crystal & symmetry & system & functional & remark & result \\
\hline
orthorhombic TiVSi$_{2}$ & #47 & - & PBEsol & - & density of states within about 0.2 eV of the Fermi energy 0.691 states/eV per atom \\
Rb2TeCl3I3 & R3m & - & revPBE & - & m$_{e}$* 0.47 mₑ \\
Sm4FeIn & F-43m & - & PBE & - & formation energy from the elements -0.16 eV/atom \\
Sn5Ge11 & Pmm2 & -1.5% biaxial strain in the (010) plane & r2SCAN & - & density of states within about 0.4 eV of the Fermi energy 0.037 states/eV per atom \\
trigonal La$_{2}$YLuO$_{6}$ & #156 & ordering with P3m1 symmetry, 10% of pairs unlike & SevenNet-0 (machine-learned potential) & - & atomic volume 15.0 Å3/atom \\
H$_{2}$MnO$_{2}$ & - & 2D sheet, isotropic in-plane strain of +2% & PBEsol & without LO-TO splitting & highest phonon wavenumber at q = 0 (without LO–TO splitting) 3734 cm-1 \\
TaNiIn2 & I4/mmm & - & SevenNet-l3i5 (machine-learned potential) & - & formation energy from the elements 0.23 eV/atom \\
hexagonal CaZrNi$_{6}$Si$_{4}$ & #191 & - & MACE-MPA-0 (machine-learned potential) & - & B$_{0}$ 135 GPa \\